ordered In0.625Ga0.375Te (space group I4/mmm), neutral vacancy on the Ga sublattice (V_Ga) (site 2 of 2), supercell size: 32 atoms, reference: pure elements | LDA (remark: doubtful: it includes the strain energy of another functional's geometry) | E_f 0.5 eV
Ni6Nb2Ta5 (space group R-3m) | PET-OMat-S (machine-learned potential) | elastic tensor component C44 79.06 GPa | Poisson's ratio from the Hill-averaged bulk and shear moduli 0.314 | aggregate compressional wave velocity V_P 4.934 km/s | S-wave velocity of the polycrystalline material 2.569 km/s | Debye temperature Θ_D from the average sound velocity 350.7 K
FeLaSi2 (space group Cmcm), Al dopant on a Si site (Al_Si) (5-fold site), 1 of 16 replaced | GGA-PBEsol | substitution energy 1.3 eV
Mo2WSn2S10 (space group Cm), nanosheet, 1L nanosheet | GAM | electron affinity 5.3 eV